rigid-ion Morse (force field) run on MgZn2O3 (magnesium zinc oxide) (space group P3m1, #156), (10-10) in-plane biaxial strain of -3% finished: volume = 11.5 Å³ per atom
PET-OMat-S (machine-learned potential) run on Ti-Mo-Co compound TiMoCo2 (space group Cmmm, #65) finished: volume = 13.0 Å³ per atom
PET-OMat-S (machine-learned potential) run on ScAlN2 (scandium aluminum nitride) (space group P4/mmm, #123), under uniaxial strain of -1% in the [100] direction finished: volume = 10.1 Å³ per atom
GGA-PBEsol run on Sr2HfSnO6 (strontium hafnium tin oxide) (space group C2/m, #12), under 1.5 GPa pressure finished: volume = 13.4 Å³ per atom
PET-OMat-S (machine-learned potential) run on kesterite Ag2ZnSiSe4 finished: volume = 24.9 Å³ per atom
GGA-PBEsol run on Ti-Cu-Al compound Ti3Cu2Al2 (space group I4mm, #107) finished: volume = 14.5 Å³ per atom
GGA-PBE run on Co2ZrWO8 (space group Amm2) (remark: not the ground state) finished: volume = 14.1 Å³ per atom
GGA-PBE run on HfTi3C4 (hafnium titanium carbide) (space group C2/m, #12) finished: volume = 10.8 Å³ per atom
GGA-PBEsol run on InGaAlN3 (space group Cmc21), +0.5% biaxial strain in the (010) plane finished: volume = 12.4 Å³ per atom
r²SCAN run on BaSrZr2O6 (space group P4/mmm) finished: volume = 14.6 Å³ per atom
GGA-PBEsol run on Na6NAs (space group P-6m2, #187) finished: volume = 20.8 Å³ per atom
r²SCAN run on CoV2RuO6 (cobalt vanadium ruthenium oxide) (space group R3, #146), (0001) in-plane biaxial strain of -1% (remark: doubtful) finished: volume = 9.9 Å³ per atom
LDA run on Cu2ZrP2 (copper zirconium phosphide) (space group P-3m1, #164), under uniaxial strain of +2.4% in the [0001] direction finished: volume = 14.9 Å³ per atom
r2SCAN+D3(BJ) run on BiSbS3 (space group Immm, #71), under 4 GPa pressure finished: volume = 22.7 Å³ per atom
GGA-PBEsol run on Li2NiCl4 (lithium nickel chloride) (space group Cmmm, #65) finished: volume = 18.0 Å³ per atom
GGA-PBEsol run on Fe2CoPd (space group P4/mmm), -0.5% biaxial strain in the (001) plane finished: volume = 12.2 Å³ per atom